gate stack of 5 nm HfO2 on 3 nm SiO2 with isolated Sn dopants in the HfO2
functional: VASP (PBEsol, Makov-Payne)
E_bind: 0.000 eV
MW: 3.77 V
log₁₀(retention time/s): 3.01
log₁₀ of the erasing time in s: -4.36